DFT results

[HSE06 ΔSCF on r2SCAN geometries] low-density non-crystalline InGaZnO4 (mass density 5.53 g/cm³), O atom (of a hydroxyl; neighbours Ga at 2.09 Å (which has 5 O), In at 2.32 Å (5 O), In at 2.49 Å (6 O); H at 0.982 Å; 0.98 Å from the defect) at interstitial H (charge -1; as a hydroxyl; nearest metals Ga at 2.6 Å, Ga at 2.7 Å, Zn at 2.8 Å, In at 2.9 Å and In at 3.0 Å) (remark: a learned potential made the glass; metals trap two of the electrons, and in HSE06 such forms are almost never as stable as charge +1; includes a lasting rearrangement of the glass; without the cell's charged background, about 0.2 eV higher per unit of positive charge): O 1s core-level binding energy shift relative to the O average in the defect-free film = -0.05 eV